{"compound": "the reaction Rh(C2H4)2(Cp)* → Rh(cyclo[CCHCHCHCH])(C2H4)2* + H* on Rh(111) precovered with 1.3 (Cp) per nm²", "system": "1.57 nm² cell", "method": "optB88-vdW//rev-vdW-DF2", "remark": "the same calculation in rev-vdW-DF2 missed its lab check on clean surfaces' barriers", "E_TS − E_IS, with the adsorbed reactant as initial state [eV]": 0.48, "transition-state destabilisation relative to the clean surface, both energies referenced to the gas (positive = less stable) [eV]": 0.17}
{"compound": "the reaction N2* → 2 N* on Si-terminated CoSi2(111)", "method": "rev-vdW-DF2", "remark": "this method missed its lab check; the surface itself rearranges; a much lower path may exist", "E_TS − E_IS, with the adsorbed reactant as initial state [eV]": 2.15, "E_a,app (from the gas-phase reactant) [eV]": 2.05}
{"compound": "AlH2F* → AlHF* + H* on Mo(110)", "method": "optB88-vdW//rev-vdW-DF2", "remark": "the same calculation in rev-vdW-DF2 missed its lab check", "E_TS − E_IS, with the adsorbed reactant as initial state [eV]": 0.03, "E_a,app (from the gas-phase reactant) [eV]": -2.88}
{"compound": "CH2N* → CH2* + N* on Ru(0001)", "method": "r2SCAN+rVV10//rev-vdW-DF2", "remark": "the same calculation in rev-vdW-DF2 missed its lab check", "E_TS − E_IS, with the adsorbed reactant as initial state [eV]": 1.47}
{"compound": "decomposition step of surface-bound cyclic C(CH2CH3)(SiCl2)CHCHCHCH to cyclic C(CH2CH3)(SiCl)CHCHCHCH plus adsorbed Cl on Ni/Si-terminated NiSi(111)", "method": "RPBE//rev-vdW-DF2", "remark": "the saddle has no imaginary mode on a rigid slab; the barrier may be too low, as DFT didn't follow the whole path", "E_TS − E_IS, with the adsorbed reactant as initial state [eV]": 0.19}
{"compound": "Ta(NH3)Br3* → Ta(HBr)(NH2)Br2* on the N-terminated ε-TaN(10-11) surface", "method": "optB88-vdW//rev-vdW-DF2", "remark": "the same calculation in rev-vdW-DF2 missed its lab check; only an estimate, as no saddle converged", "E_TS − E_IS, with the adsorbed reactant as initial state [eV]": 1.93}
{"compound": "elementary step Co(CH2CHCH2)(CO)* → Co(CO)* + CH2CHCH2* on the Co/Si termination of CoSi(100) in the presence of 12.8 preadsorbed Si atoms/nm²", "system": "1.17 nm² surface supercell", "method": "optB88-vdW//rev-vdW-DF2", "remark": "the same calculation in rev-vdW-DF2 missed its lab check on clean surfaces' barriers; the surface itself rearranges; the layer rearranges into a higher form than its reference, and a lower one may exist", "E_TS − E_IS, with the adsorbed reactant as initial state [eV]": 1.02, "reverse barrier referenced to the products adsorbed separately [eV]": 1.80, "transition-state destabilisation relative to the clean surface, both energies referenced to the gas (positive = less stable) [eV]": 0.40}
{"compound": "Al(C2H5)F2* → Al(C2H5)F* + F* on the Al-terminated Al3Ti(110) surface", "method": "RPBE//rev-vdW-DF2", "E_TS − E_IS, with the adsorbed reactant as initial state [eV]": 0.51, "E_a,app (from the gas-phase reactant) [eV]": -0.63}
{"compound": "the reaction C2H5* → CH3CH* + H* on Si-terminated hexagonal MoSi2(10-11)", "method": "optB88-vdW//rev-vdW-DF2", "remark": "the same calculation in rev-vdW-DF2 missed its lab check", "E_TS − E_IS, with the adsorbed reactant as initial state [eV]": 0.84}
{"compound": "the reaction H2* → 2 H* on Al-terminated Al3Ta(110)", "method": "r2SCAN+rVV10//rev-vdW-DF2", "remark": "the same calculation in rev-vdW-DF2 missed its lab check", "E_TS − E_IS, with the adsorbed reactant as initial state [eV]": 1.01, "E_a,app (from the gas-phase reactant) [eV]": 0.95}
{"compound": "the reaction Sc(N(CH3)2)3* → Sc(CH3NCH2)(N(CH3)2)2* + H* on Al/Sc-terminated Al3Sc(111)", "method": "rev-vdW-DF2", "remark": "this method missed its lab check", "E_TS − E_IS, with the adsorbed reactant as initial state [eV]": 0.75, "E_a,app (from the gas-phase reactant) [eV]": -2.01}
{"compound": "fragmentation of surface-bound Mo(C6H6)(NH2) into surface-bound Mo(NH2) and C6H6 on the (001) face of beta-Mo2N terminated by molybdenum and nitrogen", "method": "optB88-vdW//rev-vdW-DF2", "remark": "the same calculation in rev-vdW-DF2 missed its lab check; DFT didn't follow the whole path", "E_TS − E_IS, with the adsorbed reactant as initial state [eV]": 0.88}